SiHCl2 adsorbed on Ru/Si-terminated CsCl-type RuSi(110) precovered with 6.2 CO per nm², cell cross-section 0.97 nm^2 by rev-vdW-DF2 -> shortest Si-Ru distance (adsorbate Si, surface Ru) 2.35 Å, shortest H-Ru distance (adsorbate H, surface Ru) 1.76 Å, Cl-Si bond length of the adsorbed species 2.08 Å, Si-H bond length of the adsorbed species 1.68 Å